First-principles data

tungsten diselenide (WSe2) [P63/mmc, No. 194], decohesion between adjacent (0001) planes, 2H structure, cleaved at a 3.25 Å interplanar gap, exposing selenium on both faces by rev-vdW-DF2 on rescaled r2SCAN+rVV10 geometries (remark: not checked against measurements) -> relaxed work of separation (both faces together, in the 1×1 cell) 0.366 J/m², rigid work of separation (both faces together, unrelaxed) 0.366 J/m², peak traction (in rigid separation, estimated at r2SCAN+rVV10's peak opening) 1.75 GPa
amorphous indium gallium zinc oxide with an atomic ratio of In:Ga:Zn = 1:1:4, H atom (neighbours Zn at 1.72 Å (which has 3 O), Zn at 1.76 Å (4 O); nearest O at 2.41 and 2.44 Å) at interstitial H (charge 0; as H on metal; nearest metals Zn at 1.7 Å, Zn at 1.8 Å, Ga at 3.1 Å, Ga at 3.2 Å and Zn at 3.7 Å) by DFT (r2SCAN) (remark: a learned potential made the glass; the structure isn't a minimum in HSE06; this form is never the stable one in HSE06) -> isotropic ¹H hyperfine coupling 630 MHz, principal ¹H hyperfine value (smallest in size) 628 MHz, principal ¹H hyperfine value (middle in size) 629 MHz, principal ¹H hyperfine value (largest in size) 633 MHz
copper (Cu) [Fm-3m, No. 225], (354) surface, vicinal to (111), no surface reconstruction by DFT (PBEsol) (remark: not checked against measurements) -> surface energy 1.80 J/m2; vs lab value: Cu (Fm-3m): mean surface energy 1.75 J/m² (in ultra high vacuum or helium)
β-silicon nitride [P63/m, No. 176], Si-on-N antisite complexed with an interstitial H atom, charge -1, spin 1/2, on the N site with 3 Si at a mean 1.74 Å, about C1 symmetry, nucleus: N with 3 Si at 1.71 to 1.77 Å, 3.26 Å from the atom with the most spin by r2SCAN on HSE06 geometries (remark: this charge is never the stable one; in a test radical the isotropic part was over 25% off the all-electron value) -> isotropic ¹⁴N hyperfine coupling a 15.4 MHz, axial ¹⁴N hyperfine coupling b (A∥ = a + 2b) 1.27 MHz